Simulation summary

silanol-terminated SiO2(101) in the α-cristobalite structure, αOH = 4.9 OH/nm² (single silanols only), reaction O-VOCl2* + H2O + H2O → O-VOCl(OH)* + HCl + H2O (co-reactant's ligand exchange; following O-H* + VOCl3 → O-VOCl2* + HCl; the grafted V is bonded to one O of the surface), 1.63 nm² surface cell / transition-state theory on r²SCAN+rVV10 (remark: this method missed its lab check on barriers; the products lie above the transition state) / lg(k/s⁻¹), adsorbed state → TS, at 100 °C: 6.6 / lg(k/s⁻¹), adsorbed state → TS, at 200 °C: 8.0 / lg(k/s⁻¹), adsorbed state → TS, at 300 °C: 8.9 / lg(k/s⁻¹), adsorbed state → TS, at 400 °C: 9.5
β-Si3N4(0001) with NH2 and NH coverages of 6.0 and 6.0 nm⁻², etch step (*N)2(*NH)SiH + HF(g) → (*N)2(*NH)SiF + H2(g) (HF replacing H), 1.50 nm² surface cell / transition-state theory on HSE06-D3(BJ)//r²SCAN+rVV10 (remark: r2SCAN+rVV10 missed its lab check on barriers) / log₁₀[k(25 °C)/s⁻¹] for reaction from the adsorbed complex: -18.2 / log₁₀[k(250 °C)/s⁻¹] for reaction from the adsorbed complex: -4.8 / log₁₀[k(600 °C)/s⁻¹] for reaction from the adsorbed complex: 2.4